Simulation summary

Al3Au9Sm2 (31-1) surface (C2/c, No. 15) / r²SCAN (remark: perhaps lowered by a distortion) / surface energy 1.11 J/m²
MgTi2N3 (P-3m1), spin-orbit: if heavy / r²SCAN / resistivity at 300 K of a square wire 8 nm wide in r2SCAN, with any correction for spin-orbit coupling 64.1 μΩ cm
Mo3Nb2O14 (P21/m, No. 11) / r2SCAN+U / computed band gap 2.29 eV
ZnGaGeN3 (C2221) / r²SCAN / volume 11.4 Å³ per atom
BaAl2Si2O8 (P21/c), (102) surface / r²SCAN / ionization potential 6.65 eV
ordered CdSe0.25S0.75 (103) surface (I-42m, No. 121) / r²SCAN / surface energy 0.61 J/m²
AsGa5N6 (Cmc21, No. 36), carriers: electrons / HSE06 with spin-orbit coupling where it matters, over all directions / mean electron mass 0.65 electron masses
Pt2SiS2 (Pbcn) / r²SCAN / energy of formation -0.47 eV per atom
Ga3AsS3 (Pmn21) / r²SCAN / electronic permittivity by r2SCAN 6.61
Li4Ag2Te3 (P-3m1) / r2SCAN+D4 with the gap of HSE06, with independent particles / film's extinction coefficient k at 248 nm 1.61 / film's refractive index n at 248 nm 3.38
Ba2Ge (Fm-3m, No. 225), temperature: 300 / r²SCAN / lattice thermal conductivity in its best direction at 300 K by the Boltzmann equation in r2SCAN 2.23 W/(m K) / mean lattice thermal conductivity with one isotope of each element at 300 K by the Boltzmann equation in r2SCAN 2.24 W/(m K) / share of the heat-carrying phonons' scattering that is by four-phonon collisions at 300 K by the Boltzmann equation in r2SCAN 9.7 % / free path beyond which half of the heat is carried at 300 K by the Boltzmann equation in r2SCAN 33.1 nm / lattice thermal conductivity along a at 300 K by the Boltzmann equation in r2SCAN 2.23 W/(m K) / lattice thermal conductivity along b at 300 K by the Boltzmann equation in r2SCAN 2.23 W/(m K)
BaLaCu2O6 (Fm-3m), (211) surface / r²SCAN / work function 5.60 eV